Formula & Space group & System & Functional & Remark & Result \\
\hline
α-cristobalite SiO2(101) with 4.9 single silanols per nm² & - & band of the O-H stretch of hydrogen-bonded OH bonded to Si (the higher in wavenumber of 2 such; one mode per cell) at the reacting site after the step Hf-O-H* + InMe3 → Hf-O-InMe2* + CH4 (earlier: HfCl4 binds at O-H and loses Cl as HCl, then H2O replaces the grafted group's Cl with OH, releasing HCl (three times)), 1.6 nm² cell & r2SCAN+rVV10 & such values missed their lab check in r2SCAN+rVV10; the product may have lower forms & wave number (harmonic) 3415 1/cm; harmonic frequency with H replaced by D 2493 1/cm \\
uncovered (110) face of molybdenum & - & band of the rock of CH3 bonded to C (mixed with the C-C stretch of CH3 bonded to C; wag of CH2 bonded to C and three Mo; the 3rd highest in wavenumber of 5 such; one mode per cell) at the reacting site after the step ZnEt2 → ZnEt* + Et*, 1.1 nm² surface cell & rev-vdW-DF2 & such values missed their lab check in r2SCAN+rVV10; the product may have lower forms & wave number (harmonic) 1018 1/cm \\
uncovered (111) face of rhodium & - & band of the umbrella of CH3 bonded to O (one mode per cell) at the reacting site before the step OMe* + H* → MeOH (earlier: MeOH dissociates at a bond to H), 1.0 nm² surface cell & r2SCAN+rVV10 & such values missed their lab check in r2SCAN+rVV10 & wave number (harmonic) 1440 1/cm; harmonic frequency with H replaced by D 1085 1/cm \\
β-Si3N4(10-10) with 4.5 NH2 and 4.5 NH per nm² & - & band of the antisymmetric N-H stretch of NH2 bonded to Si (one mode per cell) at the reacting site after the step N-H* + Hf(NMe2)4 → N-Hf(NMe2)3* + HNMe2, 1.3 nm² cell & PBEsol & such values missed their lab check in r2SCAN+rVV10; the product may have lower forms & wave number (harmonic) 3531 1/cm \\
uncovered GaAs(110) & - & band of the Ga-Cl stretch of Cl bonded to Ga (one mode per cell) at the reacting site after the step MoO2Cl2 → MoO2Cl* + Cl*, 1.4 nm² surface cell & PBEsol & the product may have lower forms & wave number (harmonic) 361 1/cm \\
amorphous InGaZnO4 with 6.9 OH per nm² & - & band of the Mo-O stretch of O bonded to Ga and Mo (the higher in wavenumber of 2 such; one mode per cell) at the reacting site after the step O-MoO2Cl* + H2O → O-MoO2(OH)* + HCl (earlier: MoO2Cl2 binds at O-H and loses Cl as HCl), 1.2 nm² cell & r2SCAN+rVV10 & such values missed their lab check in r2SCAN+rVV10; one small patch, and a learned potential made the glass; the product may have lower forms & wave number (harmonic) 922 1/cm; harmonic frequency with H replaced by D 918 1/cm \\
uncovered GaN(10$\bar{1}$0) & - & band of the antisymmetric N-C stretch of CH3 bonded to N (mixed with the rock of CH3 bonded to N; the higher in wavenumber of 2 such; 2 modes per cell) at the reacting site after the step Hf(NMe2)4 → Hf(NMe2)3* + NMe2*, 1.0 nm² surface cell & rev-vdW-DF2 & the product may have lower forms & mean harmonic wavenumber weighted by IR intensity 1115 1/cm \\
cubic Sc$_{2}$O$_{3}$ & Ia$\bar{3}$, No. 206 & N-for-O substitution, charge +4, C1 symmetry, local vibrational mode: the 2nd highest of 2, an asymmetric O-N-O stretch & PBEsol at r2SCAN's lattice & its lab check passed, but had no case like this & wave number within the harmonic approximation 956 1/cm \\
aminated monoclinic-phase HfO$_{2}$(001) surface with 3.8 nm⁻² bridging NH$_{2}$ plus 3.8 nm⁻² bridging OH & - & gain peak (mostly the O-H stretch of hydrogen-bonded OH bonded to two Hf and Mo) in the infrared difference spectrum (after less before, reacting groups only, field normal to the surface, 20 cm-1 line width) of the step N-H* + MoO2Cl2 → N-MoO2Cl* + HCl, 1.1 nm² surface cell & r2SCAN+rVV10 & such values missed their lab check in r2SCAN+rVV10; the product may have lower forms & wave number (harmonic) 3613 1/cm \\
AlN & - & Ge–B complex (Ge$_{Al}$–B$_{Al}$), charge +1, Cs symmetry, local vibrational mode: the 2nd highest of 2, in a phonon gap & HSE06 at r2SCAN's lattice & its lab check passed, but had no case like this & wave number within the harmonic approximation 610 1/cm \\
otherwise hydrogen-terminated Si(110) surface & - & band of the Si-H stretch of SiH2 bonded to Cl and Ge (the lower in wavenumber of 2 such; one mode per cell) at the reacting site after the step SiH2Cl2(g) → SiH2Cl* + Cl* (at two bonded surface atoms (bare Si and bare Ge)), 1.3 nm² surface cell & PBEsol & the product may have lower forms & wave number (harmonic) 2133 1/cm \\
hafnon (HfSiO$_{4}$) & - & P–P complex (P$_{Si}$–P$_{Si}$), charge 0, C1 symmetry, local vibrational mode: the only one & RPBE at r2SCAN's lattice & its lab check passed, but had no case like this; the structure may be metastable in r2SCAN; may lie within the host's longitudinal optical band & wave number within the harmonic approximation 1132 1/cm \\
Ge(100)-p(2×2) (clean, buckled dimers) & - & band of the symmetric C-H stretch of CH2 bonded to C and N (the lower in wavenumber of 2 such; one mode per cell) at the reacting site after the step Hf(NEtMe)4 → Hf(NEtMe)3* + NEtMe*, 1.3 nm² surface cell & rev-vdW-DF2 & the product may have lower forms & wave number (harmonic) 2839 1/cm \\
hydroxylated α-Al2O3(0001), with 15.3 bridging OH per nm² & - & band of the O-H stretch of OH bonded to two Al (the lower in wavenumber of 2 such; one mode per cell) at the reacting site before the step O-H* + Si(nPr)Cl3 → O-Si(nPr)Cl2* + HCl, 1.4 nm² cell & rev-vdW-DF2 & such values missed their lab check in r2SCAN+rVV10 & wave number (harmonic) 3672 1/cm \\
4H-SiC & - & Sc–P complex (Sc$_{Si}$–P$_{Si}$), 4H polytype, charge 0, C1 symmetry, local vibrational mode: the only one, mostly of atoms other than the defect's P, in a phonon gap & r2SCAN & its lab check passed, but had no case like this & wave number within the harmonic approximation 689 1/cm; ω$_{harm}$ (one ¹²C → ¹³C, 1.74 Å from defect P) 673 1/cm \\
uncovered (111) face of iridium & - & band of the skeletal bend at C bonded to three C and Pt (mixed with the rock of CH2 bonded to C and Ir; the 3rd highest in wavenumber of 3 such; one mode per cell) at the reacting site after the step Pt(MeCp)Me3 → C9H15Pt* + H* (Pt(MeCp)Me3 dissociates at a C-H bond of the ring's methyl), 1.0 nm² surface cell & rev-vdW-DF2 & such values missed their lab check in r2SCAN+rVV10; the product may have lower forms & wave number (harmonic) 330 1/cm \\
bare TiN(100) & - & gain peak (mostly the antisymmetric C-H stretch of CH3 bonded to Si) in the infrared difference spectrum (after less before, reacting groups only, field normal to the surface, 20 cm-1 line width) of the step SiMe3Cl → SiMe3* + Cl*, 1.2 nm² cell & r2SCAN+rVV10 & such values missed their lab check in r2SCAN+rVV10; the product may have lower forms & wave number (harmonic) 3072 1/cm \\
uncovered (0001) face of cobalt & - & band of the Mo-Cl stretch of Cl bonded to Co and Mo (mixed with the symmetric Co-O stretch of O bonded to two Co and Mo; 2 modes per cell) at the reacting site after the step MoO2Cl2 → MoOCl2* + O*, 0.8 nm² surface cell & rev-vdW-DF2 & such values missed their lab check in r2SCAN+rVV10; the product may have lower forms & mean harmonic wavenumber weighted by IR intensity 319 1/cm \\
wurtzite ZnO & P63mc & N on O's site next to Si on Zn's site, charge +1, Cs symmetry, local vibrational mode: the 2nd highest of 10 & r2SCAN & its lab check passed, but had no case like this & wave number within the harmonic approximation 770 1/cm; harmonic frequency with the defect's ²⁸Si replaced by ³⁰Si 759 1/cm \\
HfZrO$_{4}$ & Pc, No. 7 & H–La complex (H$_{i}$–La$_{Hf}$), polar orthorhombic phase, Hf and Zr in alternate (001) planes, charge -2, C1 symmetry, local vibrational mode: the 3rd highest of 3 & RPBE at r2SCAN's lattice & - & wave number within the harmonic approximation 1149 1/cm \\
uncovered (0001) face of ruthenium & - & band of the rock of CH3 bonded to Si (the lower in wavenumber of 2 such; 3 modes per cell) at the reacting site after the step SiMe3* → SiMe2* + Me* (earlier: SiMe3(NMe2) dissociates at its bond to NMe2), 1.0 nm² surface cell & r2SCAN+rVV10 & such values missed their lab check in r2SCAN+rVV10; the product may have lower forms & mean harmonic wavenumber weighted by IR intensity 704 1/cm; harmonic frequency with H replaced by D 574 1/cm \\